{"compound": "TaNbWSe4S2", "space_group": "Cm", "method": "optB88-vdW", "remark": "doubtful: it includes the strain energy of another functional's geometry", "energy of mixing from TaNbWS6 and TaNbWSe6 in the Cm structure [meV/atom]": -2.437}